Calculated properties

[r2SCAN ΔSCF on r2SCAN+rVV10 geometries] hydroxylated monoclinic HfO2(-111), with 2.3 terminal OH and 2.3 bridging OH per nm², F atom (bonded to Hf of the surface) of intact adsorbed SF4, coverage 0.76 per nm² (remark: not checked against measurements; partly dissociated, with a bond stretched by over 18%; at best metastable, as a reacted form is lower): core-level F 1s binding-energy shift (relative to F bonded to S in gaseous SF4, 1.66 Å from its heavy neighbour) = -3.36 eV, initial-state part of the F 1s shift (relative to F bonded to S in gaseous SF4, 1.66 Å from its heavy neighbour) = -1.40 eV, final-state (screening) part of the F 1s shift (relative to F bonded to S in gaseous SF4, 1.66 Å from its heavy neighbour) = -1.96 eV
[r2SCAN ΔSCF on r2SCAN+rVV10 geometries] hydroxylated α-Al2O3(0001) (15.3 bridging OH/nm²), F atom (in a molecule with no bond to the surface; bonded to H; accepting 2 H bonds from O, donating an H bond to O) of intact adsorbed HF, 0.73 nm⁻² coverage (remark: not checked against measurements): core-level F 1s binding-energy shift (relative to F bonded to H in gaseous HF) = -4.56 eV, initial-state part of the F 1s shift (relative to F bonded to H in gaseous HF) = -2.11 eV, final-state (screening) part of the F 1s shift (relative to F bonded to H in gaseous HF) = -2.45 eV
[PBEsol ΔSCF on r2SCAN+rVV10 geometries] CH3-terminated Si(111) (one CH3 per surface Si atom), F atom (bonded to Si of the surface) of reacted F2 (split into CH3F (with CH3 from the slab, with no bond to the surface) and F (on Si)), 0.87 nm⁻² coverage (remark: not checked against measurements; other products may be lower): core-level F 1s binding-energy shift (relative to F bonded to F in gaseous F2) = -7.44 eV
[PBEsol ΔSCF on r2SCAN+rVV10 geometries] β-Si3N4 (0001) surface without adsorbates, F atom (bonded to Si of the surface; F-surface Si 1.58 Å; one of 2 alike) of the adsorbed product of the step WF5* → WF4* + F* (earlier: WF6 dissociates at its bond to F), 0.67 nm⁻² coverage (remark: not checked against measurements; the surface is metastable, as it has a lower form; the product may have lower forms): core-level F 1s binding-energy shift (relative to F bonded to W in gaseous WF6) = -1.79 eV
[PBEsol ΔSCF on r2SCAN+rVV10 geometries] bare In0.5Ga0.5As(110), F atom (bonded to Ga and In of the surface) of reacted ClF3 (split into Cl (on As and In), F (on Ga), F (on In) and F (on Ga and In)), coverage 0.69 per nm² (remark: not checked against measurements; the alloy is an ordered stand-in; other products may be lower): core-level F 1s binding-energy shift (relative to F bonded to Cl in gaseous ClF3, a mean over 3 such atoms) = -4.30 eV
[PBEsol ΔSCF on r2SCAN+rVV10 geometries] Ru(0001), with a quarter layer of O in hcp hollows (2×2), F atom (bonded to Ru of the surface; one of 3 alike) of reacted ClF3 (split into Cl (on Ru) and 3 × F (on Ru)), coverage 0.99 per nm² (remark: not checked against measurements; other products may be lower): core-level F 1s binding-energy shift (relative to F bonded to Cl in gaseous ClF3, a mean over 3 such atoms, after adding the adsorbate-free surface's work function) = -5.69 eV
[HSE06 ΔSCF on r2SCAN+rVV10 geometries] hydroxylated hexagonal La2O3(0001) with a surface OH concentration of 10.0 × 10¹⁴ cm⁻², F atom (bonded to La of the surface; accepting 2 H bonds from O) of reacted ClF3 (split into ClF2 (on La) and F (on La)), 0.83 nm⁻² coverage (remark: not checked against measurements; one of several forms of this termination; the surface is metastable, as it has a lower form; other products may be lower; a little less sure, as it converged slowly): core-level F 1s binding-energy shift (relative to F bonded to Cl in gaseous ClF3, a mean over 3 such atoms) = -5.97 eV
[r2SCAN ΔSCF on r2SCAN+rVV10 geometries] wurtzite ZnO(10-10) fluorinated to 11.9 F/nm², F atom (bonded to Mo; one of 3 alike) of intact adsorbed MoF6, 0.75 nm⁻² coverage (remark: not checked against measurements; the surface is metastable, as it has a lower form; partly dissociated, with a bond stretched by over 18%; at best metastable, as a reacted form is lower; a bond of the surface opens; less sure, as electrons probably drifted into a level that the hole pulls down): core-level F 1s binding-energy shift (relative to F bonded to Mo in gaseous MoF6) = -1.48 eV, final-state (screening) part of the F 1s shift (relative to F bonded to Mo in gaseous MoF6) = -1.25 eV
[PBEsol ΔSCF on r2SCAN+rVV10 geometries] clean monoclinic ZrO2(-111) surface, F atom (in C2F3O2; bonded to C; one of 3 alike) of reacted CF3COOH (split into C2F3O2 (on Zr) and H (on O)), 0.75 nm⁻² coverage (remark: not checked against measurements; other products may be lower): core-level F 1s binding-energy shift (relative to F bonded to C in gaseous CF3COOH) = -1.56 eV
[r2SCAN ΔSCF on r2SCAN+rVV10 geometries] AlN(10-10) with one NH2 adsorbed at each top-layer Al site and one H at each top-layer N site, F atom (in F5W; bonded to W; accepting 2 H bonds from N; one of 4 alike) of reacted WF6 (split into F5H2NW (with NH2 from the slab, on N) and F (on Al)), 1.08 nm⁻² coverage (remark: not checked against measurements; other products may be lower): core-level F 1s binding-energy shift (relative to F bonded to W in gaseous WF6) = -4.17 eV, initial-state part of the F 1s shift (relative to F bonded to W in gaseous WF6) = -2.89 eV, final-state (screening) part of the F 1s shift (relative to F bonded to W in gaseous WF6) = -1.28 eV
[HSE06 ΔSCF on r2SCAN+rVV10 geometries] GaN(0001) with 75% OH and 25% H2O on the top-layer Ga sites, F atom (in C5HF6O2, which has no bond to the surface; bonded to C; one of 6 alike) of reacted hexafluoroacetylacetone (enol) (split into C5HF6O2 (with no bond to the surface) and H (on O)), 0.95 nm⁻² coverage (remark: not checked against measurements; the slab has an unscreened polarization field; the surface is metastable, as it has a lower form; other products may be lower): core-level F 1s binding-energy shift (relative to F bonded to C in gaseous Hhfac, a mean over 6 such atoms) = -1.58 eV
[PBEsol ΔSCF on r2SCAN+rVV10 geometries] bare Pt(111), F atom (bonded to Pt of the surface; one of 2 alike) of reacted NF3 (split into FN (on Pt) and 2 × F (on Pt)), coverage 0.94 per nm² (remark: not checked against measurements; other products may be lower): core-level F 1s binding-energy shift (relative to F bonded to N in gaseous NF3, after adding the adsorbate-free surface's work function) = -7.42 eV
[PBEsol ΔSCF on r2SCAN+rVV10 geometries] bare W(110), F atom (in CF; bonded to C) of reacted CF2 (split into CF (on W) and F (on W)), coverage 0.88 per nm² (remark: not checked against measurements; other products may be lower): core-level F 1s binding-energy shift (relative to F bonded to C in gaseous CF2, after adding the adsorbate-free surface's work function) = -5.39 eV
[PBEsol ΔSCF on r2SCAN geometries] cubic scandia (space group #206), F_O–F_O complex, charge 0, atom: F with 4 Sc at 2.06 to 2.66 Å, 1 F at 2.35 Å and 2 O at 2.59 to 2.66 Å, part of the defect (remark: such values missed their lab check, which had only other elements): core-level F 1s binding-energy shift (relative to F on O's site at charge +1) = -0.70 eV